Calculated properties

pristine RuAl(110), surface Ru atom (bonded to 6 Al and 4 Ru, and to 3 C and Ru of the adsorbate; 0.4 Å above the adsorbate-free surface's top heavy atom) beside reacted (benzene)(1,3-cyclohexadiene)ruthenium (split into C12H13Ru (on Al and Ru) and H (on Ru)), surface concentration Γ = 1.00 nm⁻²; r2SCAN+rVV10 (remark: other products may be lower); Ru–Ru bond length to the adsorbate: 3.01 Å